Simulation summary

According to HSE12, Hg₃Cd₃Se₂Te₂S₂ (No. 8) (remark: doubtful: it includes the strain energy of another functional's geometry) has an alloy formation enthalpy from the Cm parent compounds Cd₃Hg₃Se₂Te₄ and Cd₃Hg₃Se₂S₄ of 14.37 meV/atom.